crystal, case, functional, remark, thermodynamic transition level ε(+1/0) relative to the valence band maximum of amorphous In₃GaZn₂O₈ [eV]
"substitutional nitrogen (N_O) near the interface in an amorphous HfO₂-on-In₃GaZn₂O₈ stack, both layers amorphous", 6.4 Å into the amorphous In3GaZn2O8 from interface 1, DFT (r2SCAN), one site in one model; a metastable level in HSE06; the glass itself may hold the carrier; includes a wider rearrangement of the stack; the same calculation in HSE06 missed its lab check, 0.35